Calculations on C6H8N2S2 (P21/c, #14) (pressure: 4.5 GPa) with r2SCAN+D3(BJ) yield a lattice constant a of 3.545 Å, a lattice constant b of 8.751 Å, a lattice constant c of 9.991 Å, a density of 1.846 g/cm³ and a mean distance to the nearest neighbour of 1.212 Å.
With DFT (PBEsol), we obtain for Ag1 F4 La1 (P4/mmm, #123) a lattice constant a of 4.038 Å, a lattice constant c of 5.736 Å, a density of 5.732 g/cm³ and a mean distance to the nearest neighbour of 2.434 Å.
Calculations on CaNiSi2 (P63/mmc) with r2SCAN meta-GGA yield a lattice constant a of 3.857 Å, a lattice constant c of 10.69 Å, a density of 3.736 g/cm³, a mean distance to the nearest neighbour of 2.492 Å, a shortest distance from Si to its first shell of neighbours of 2.321 Å and a longest distance from Si to its first shell of neighbours of 2.583 Å.
Calculations on Zn4TeSSe2 (Pm) (Pm order with 62% unlike pairs) with r2SCAN meta-GGA yield a lattice constant a of 6.620 Å, a lattice constant b of 4.032 Å, a lattice constant c of 6.985 Å, a density of 5.158 g/cm³ and a mean distance to the nearest neighbour of 2.417 Å.